DFT results

WC gives the (100) surface of tetragonal Zr-Au-Al compound Zr2AuAl2 (space group P4/mbm, No. 127) (19.7 Å thick layer) (remark: doubtful: it includes the strain energy of another functional's geometry) a surface energy per unit area of 2.06 J/m². DFT (PBEsol) gives a neutral N-site vacancy (3-fold site) in orthorhombic NaHCN2 (space group Pbcm, No. 57) (simulation box of 40 atoms) (remark: doubtful: the cell isn't fully relaxed) a total magnetic moment per cell of 1 μB and a maximum site-projected spin moment of 0.176 μB. DFT (PBEsol) predicts that tetragonal sodium chromium oxide Na3CrO4 (space group I-42m, No. 121) (remark: without LO-TO splitting) has a highest phonon wavenumber at q = 0 (without LO–TO splitting) of 809 cm^-1. hybrid DFT (HSE06) gives Mn incorporated on the Ti sublattice in hexagonal titanium monosulfide (space group P-6m2, No. 187) (1 in every 18 substituted) (remark: doubtful: it includes the strain energy of another functional's geometry) an energy of substitution of 2.22 eV. r²SCAN+SOC gives the (10-10) surface of rhombohedral Ti-W-Al compound Ti3W3Al2 (space group R32, No. 155) (4.1 Å thick layer) a work function of 3.85 eV. DFT (PBEsol) predicts that the (100) surface of tetragonal Au-Ag-Cu compound Au5Ag2Cu (space group I4/mmm, No. 139) (8.0 Å thick layer) has a work function of 4.84 eV. MACE-MPA-0 (machine-learned potential) gives Hf incorporated on the Ta sublattice in rhombohedral Ta-Nb-W-Mo compound TaNb3W3Mo (space group R3m, No. 160) (1 in every 4 substituted) an energy of substitution of 0.46 eV. rVV10 predicts that tetragonal ordered W0.5Mo2.5Al (space group P-4m2, No. 115) has an electronic DOS in a window of about ±0.4 eV centered on the Fermi energy of 0.439 states/eV per atom.